## monoclinic zirconia, Ge substituting for Zr next to Ga substituting for Zr, q = 0, S = 1/2, approximately C1 symmetry
r²SCAN on HSE06 geometries results
remark: a lower, rearranged state exists
total net spin on gallium atoms: -0.01 electrons
total net spin on germanium atoms: -0.01 electrons
total net spin on oxygen atoms: 1.02 electrons
total net spin on zirconium atoms: -0.01 electrons